PBEsol on HSE06 geometries run on alpha-Al2O3 in R-3c, substitutional Bi on the Al site, charge -1, spin 1/2, about C3 symmetry, nucleus: Al with 6 O at 1.85 to 2.00 Å, 4.65 Å from the atom with the most spin, mean of 3 alike (remark: the isotropic part lacks core polarization) finished: isotropic ²⁷Al hyperfine coupling a = 12.4 MHz, axial ²⁷Al hyperfine coupling b (A∥ = a + 2b) = 0.69 MHz
ωB97M-V//ωB97X-D3(BJ) run on reaction of In(CH3O)2(CH3) with CH3OH to form In(CH3O)3 and CH4 in the gas phase finished: reaction enthalpy at 298 K = -20.9 kJ/mol, Gibbs energy of reaction at 100 °C and 1 bar = -8.7 kJ/mol, Gibbs energy of reaction at 200 °C and 1 bar = -4.7 kJ/mol, Gibbs energy of reaction at 300 °C and 1 bar = -0.5 kJ/mol, Gibbs energy of reaction at 400 °C and 1 bar = 3.9 kJ/mol
HSE06-D3(BJ)//r2SCAN+rVV10 run on beta-Si3N4 (0001) surface, 6.0 NH2/nm² + 6.0 NH/nm², reaction N-Zr(NEtMe)3* + NH3 → N-Zr(NH2)(NEtMe)2* + HNEtMe (co-reactant's ligand exchange; following N-H* + Zr(NEtMe)4 → N-Zr(NEtMe)3* + HNEtMe; the grafted Zr is bonded to one NH and one NH2 of the surface), lateral cell area of 1.50 nm² (remark: r2SCAN+rVV10 missed its lab check on barriers) finished: activation barrier (from the adsorbed state) = 0.93 eV, transition-state energy (relative to the separated reactants) = 0.24 eV, reverse barrier (from the adsorbed products) = 0.25 eV
r2SCAN on r2SCAN+rVV10 geometries run on free-standing wurtzite (P6_3mc) ZnO(0001) slab with 6 cation layers, 4 H⁺ on the negative surface balanced by as many NH2⁻ on the positive surface, adsorbed in a 36 Å² (2×2) cell (remark: not checked against measurements; includes the effect of the field from its faces' net charge) finished: excess energy per surface area (mean of both faces, relative to the crystal and free NH3 at 0 K) = 1.082 J/m², energy relative to the bulk wurtzite (P63mc) phase and free NH3 at 0 K = 203.6 meV per cation